DFT results

Q: What does rev-vdW-DF2 give for a 2D sheet of rhombohedral GeSb2S2Te2 in R3m (2-layer)?
A: The cleavage energy Ecl is 0.4 J/m^2.

Task: estimate the PBE+D3(BJ) result for a 2D sheet of monoclinic NbWS2Se2 in Pm (1-layer-thick film).
Answer: cleavage energy Ecl 0.6 J/m^2

Q: What does rev-vdW-DF2+U give for a 2D sheet of monoclinic MnFeCl4 in C2/m (2-layer) (remark: doubtful: it includes the strain energy of another functional's geometry)?
A: The cleavage energy Ecl is 0.2 J/m^2.

Q: What does PBE+D3(BJ) give for a sheet of HfZrSnSe6 in P312 (3 layers)?
A: The cleavage energy Ecl is 0.4 J/m^2.

Task: estimate the PET-MAD-S 1.6+D3(BJ) (machine-learned potential) result for a 2D sheet of trigonal SnSSe in P3m1 (2-layer).
Answer: cleavage energy Ecl 0.3 J/m^2

Task: estimate the PBE+D3(BJ) result for a 2D sheet of monoclinic InAlTe3 in Cm (2-layer).
Answer: cleavage energy Ecl 0.4 J/m^2

Task: estimate the LDA result for a 2D sheet of trigonal HfO2 in P-3m1 (2-layer).
Answer: cleavage energy Ecl 0.1 J/m^2

Task: estimate the PBE+D3(BJ) result for a sheet of ScNbS2Se2 in C2/m (1 layer).
Answer: cleavage energy Ecl 0.4 J/m^2